According to r²SCAN+rVV10//rev-vdW-DF2, the surface step H₂O* + O* → 2 OH* on the Ir(111) surface at a preadsorbed O coverage of 9.7 nm⁻² (1.03 nm² of surface per periodic cell) (remark: not checked against measurements; the layer rearranges into a higher form than its reference, and a lower one may exist; the search may have missed a lower arrangement of the layer) has a ΔrE for separately adsorbed species of 0.24 eV.
At the optB88-vdW//rev-vdW-DF2 level, the reaction cyclo[CH2CH2CH2CH2CH2]* → cyclo[CH2CH2CH2CH2CH]* + H* on Al-terminated D023-ZrAl3(110) (remark: not checked against measurements) shows a ΔrE for separately adsorbed species of 0.19 eV.
According to RPBE//rev-vdW-DF2, the reaction Ta(NH3)Cp2* → Ta(NH3)(Cp)* + (Cp)* on N-terminated ε-TaN(10-11) (remark: this method puts whole depositions too far uphill) has a ΔrE for separately adsorbed species of -0.86 eV.
According to rev-vdW-DF2, the reaction CH3C(CH2)N* → CH3CN* + CH2* on Si-terminated CoSi2(111) precovered with 5.4 N per nm² (1.12 nm² cell) (remark: not checked against measurements; the surface itself rearranges; the layer rearranges into a lower form than its reference; the layer has a lower arrangement that the search missed; may include a further rebuilding of the surface; the layer is metastable) has a ΔrE for separately adsorbed species of 1.51 eV.